DFT results

| crystal | symmetry | case | functional | remark | result | measured |
|---|---|---|---|---|---|---|
| AlGaInSb$_{3}$ | P3m1, #156 | neutral In vacancy, supercell of 24 atoms | DFT-r2SCAN | - | mean outward shift of the defect site's first shell of neighbours -0.359 Å; largest shift of a host atom 0.409 Å | - |
| ordered P$_{2}$Se$_{2.5}$S$_{0.5}$ | Cm, #8 | - | r²SCAN+D4 | doubtful: the cell and its end members may not have kept one structure | energy of mixing from P2Se3 and P2S3 in the C2/m structure 11.61 meV/atom | - |
| rock-salt FRb | - | neutral F vacancy, supercell of 32 atoms | DFT (LDA) | - | net spin moment of the cell 0.926 μB; largest spin moment on one atom 0.015 μB | - |
| CrMnTe2 | P-3m1 | (11-20) surface, 8.2 Å film | DFT-PBEsol | - | work function 4.33 eV | - |
| Au$_{2}$In$_{3}$Sn | R3m, #160 | (11$\bar{2}$0) surface plane, film 9.3 angstroms in thickness | PET-OMAD-S (machine-learned potential) | - | surface energy 0.64 J/m² | - |
| Ag | Fm-3m | (110) surface, 10.0 Å film | DFT-r2SCAN | - | work function 4.13 eV | work function = 4.52 eV (single crystal, (110) face, photoelectric) |
| Ca2PI | R-3m | Se substituting for I, 25% Se | DFT-r2SCAN | - | lattice constant a 4.254 Å; lattice constant c 21.86 Å; mean distance from the doped site to its 6 nearest neighbours 3.119 Å; change in volume per atom -4.323 % | - |
| LaNbO$_{8}$TaY | C2, #5 | - | DFT-PBEsol | - | energy of mixing from La2TaNbO8 and Y2TaNbO8 in the C2 structure 11.59 meV/atom | - |
| PtSSe$_{3}$Sn | Pm, #6 | ultrathin sheet, thickness 1 layer | DFT-HSE06 | - | calculated band gap 1.54 eV | - |
| CsCl-type CoTi | - | (110) surface plane, film 12.7 angstroms in thickness | vdW-DF2 | - | net moment 0.21 μB per atom | - |
| Al$_{2}$CS | R3m, #160 | (11$\bar{2}$0) surface plane, film 8.5 angstroms in thickness | DFT-PBEsol | - | mean distance to the nearest neighbour 1.961 Å; distance between the film's outermost nuclei 7.400 Å; shortest distance between two atoms 1.713 Å | - |
| Os | P6$_{3}$/mmc, #194 | (10$\bar{1}$1) surface plane, film 12.5 angstroms in thickness | DFT-PBE | - | mean distance to the nearest neighbour 2.637 Å; distance between the film's outermost nuclei 10.59 Å; shortest distance between two atoms 2.566 Å | - |